Calculated properties

We ran r²SCAN on AlCu2O4Sc [P-3m1] (remark: doubtful) and found that its directionally averaged hole effective mass (harmonic mean) is 1.378 m₀.
When antiperovskite Ca3OPb (pressure: 3 GPa) is calculated with PBE, the lowest zone-center optical phonon frequency (negative if imaginary) is 102.1 cm^-1.